Simulation summary

formula, space group, case, method, remark, result
ZB InP, -, "S at the P position, μi = μi(pure element) for every species", r²SCAN+rVV10 with HSE06 band edges, not checked against measurements, defect formation energy E^f for a mid-gap Fermi level -0.77 eV; favoured charge state with the Fermi energy at the middle of the band gap 1 e
Al2Ti, "Cmmm, orthorhombic", "0.2 atomic percent excess titanium, in the setting with a shorter than b", r²SCAN + dilute-defect thermodynamics, this method missed its lab check on diffusion in compounds, "apparent activation energy of b-axis diffusion at 300 °C, Al vacancy mechanism, formation plus migration 3.12 eV; effective activation energy for diffusion via Al interstitials along the b axis at 300 °C (formation + migration) 6.18 eV"
InGaZnO4 quenched into the amorphous state at 3 K ps⁻¹, -, "O atom (of a hydroxyl; neighbours Zn at 1.97 Å (which has 4 O), Zn at 1.99 Å (5 O); H at 0.972 Å; 0.97 Å from the defect) at interstitial H (charge +1; as a hydroxyl; nearest metals Zn at 2.4 Å, Zn at 2.5 Å, In at 2.7 Å, Ga at 2.7 Å and Zn at 2.8 Å)", HSE06 on r²SCAN geometries, "such values missed their lab check; a learned potential made the glass; includes a lasting rearrangement of the glass; the sign means little, as η is near 1", oxygen-17 quadrupolar coupling C_Q 6.51 MHz; electric-field-gradient (EFG) asymmetry η 0.96
gaseous SbO⁺, -, "singlet, cation of: antimony monoxide", ωB97X-D3(BJ), -, q_Hirshfeld(Sb) 1.22 e; q_Hirshfeld(O) -0.22 e
SiH3(NMe2) adsorbed on amorphous SiO2 with 4.1 F per nm², -, "undissociated, 0.69 molecules/nm²", r²SCAN+rVV10, "one small patch, and a learned potential made the glass; the surface is metastable, as it has a lower form", closest nonbonded contact between adsorbate H and surface Si 2.86 angstrom
Σ3 (110) twist grain boundary in rock-salt TiN, -, -, LAK + Landauer transport, the same calculation in r2SCAN missed its lab check on pure metals' clean boundaries, RA 2.78 fΩ m²; R̄ 77.8 %; Landauer G/A 0.2799 ×10¹⁵ S/m²
gaseous Br2, -, name: bromine, ωB97X-D3(BJ), -, r(Br-Br) 2.273 angstrom
amorphous HfO2 with 6.7 OH per nm², -, "reaction O-H* + HfCp2Me2 → O-Hf(C5H5)2Me* + CH4 (HfCp2Me2 = bis(cyclopentadienyl)dimethylhafnium), 1.19 nm² cell, gas at 10 Pa", transition-state theory on optB88-vdW//r²SCAN+rVV10, r2SCAN+rVV10 missed its lab check on sticking probabilities; one patch of a glass that a learned potential made, Arrhenius activation energy of the reaction from the adsorbed state at 250 °C 0.81 eV; base-10 logarithm of the unimolecular rate constant from the adsorbed state in s⁻¹ at 250 °C 3.5; log10(k_−1/s⁻¹) for the reverse step at 250 °C -11.7; log10 of the reaction probability at 250 °C -2.5
random zinc-blende Al0.75In0.25As alloy, -, -, r2SCAN, -, a 5.782 angstrom; mean d(Al-As) 2.468 angstrom; mean d(As-In) 2.618 angstrom
"Ru(0001), with a quarter layer of O in hcp hollows (2×2)", -, "C atom (in C6H5S; bonded to H and 2 C, and to O of the surface) of reacted PhSH (split into C6H5S (on O and Ru) and H (on Ru)), coverage 0.99 per nm²", r²SCAN+rVV10, other products may be lower, bond distance R(C–H) 1.11 angstrom; smallest bond length d(C–C) 1.52 angstrom; longest C–C bond 1.54 angstrom; adsorbate–surface C–O bond length 1.39 angstrom; z − z(top heavy atom of the adsorbate-free surface) 1.4 angstrom
sulfur at the symmetric [-111] tilt boundary Σ13 (431) of bcc molybdenum, -, "interstitial, 3.95 solute atoms/nm²", r2SCAN, -, "minimum S–Mo separation 2.38 angstrom; nearest-neighbour S–S spacing (minimum) 2.73 angstrom; net atomic charge of the S solute from Bader analysis -1.09 e; GB expansion along the plane normal, referenced to the clean GB 0.37 angstrom"
wurtzite Al0.75Sc0.25N carrying Si on the cation sublattice at 4.17% site occupancy and C on the anion sublattice at 4.17% site occupancy, -, "fully relaxed, single Al34Sc12Si2C2N46 SQS", LDA, -, "static dielectric tensor component ε11 = ε22 at constant strain (3 ∥ c) 9.63; low-frequency dielectric constant for E ∥ c, clamped cell 13.21"
surface step CH3CH* + O* → CH3C* + OH* on the (211) face of rhodium, -, -, RPBE//rev-vdW-DF2, -, barrier height from the separately adsorbed reactants 1.46 eV
fcc Ir(001) junction with an F areal density of 6.8 × 10¹⁸ m⁻² between the two Ir leads, -, "bottom-to-top order, close-packed directions parallel", r²SCAN + Landauer transport, this method missed its lab check on sharp joins of pure metals; an idealized interface; a lower structure may exist, RA 0.597 fΩ m²; R̄ 54.7 %; Landauer G/A 0.9151 ×10¹⁵ S/m²
4H-SiC, "P63mc, hexagonal", "Ti–vacancy defect pair (Ti_{Si}–V_{Si}), 4H polytype, charge -3, spin 1/2, on the hexagonal site of Si and the quasi-cubic site of Si, about C1 symmetry, nucleus: Si with 4 C at 1.83 to 1.90 Å, 1.83 Å from the atom with the most spin", HSE06, the isotropic part lacks core polarization, ²⁹Si A-tensor principal component of least magnitude 30.0 MHz; ²⁹Si A-tensor principal component of second-largest magnitude 30.1 MHz; ²⁹Si principal hyperfine coupling constant of largest magnitude 32.2 MHz
diamond cubic Si, Fd-3m, Br on Si's site, HSE06, -, (+1/0) level relative to the valence band maximum 0.92 eV; (+1/0) level's depth below the conduction band minimum 0.22 eV